Calculated properties

When Na2PtS2 (space group Cmc21, No. 36) is calculated with r²SCAN, the Pt–S nearest-neighbor distance is 2.36 Å and the Na–S nearest-neighbor distance is 2.82 Å.